Compound, Space group, Case, Functional, Electronic DOS in a window of about ±0.4 eV centered on the Fermi energy [states/eV per atom], Spin polarization P close to the Fermi level [%], Largest on-site spin moment [μB], Energy relative to the FM-initialized state [meV per Cr atom]
Zr4Cr2C3N3, #99, spins alternating (100) planes, SCAN, 0.185, 7.91, 2.603, -794.1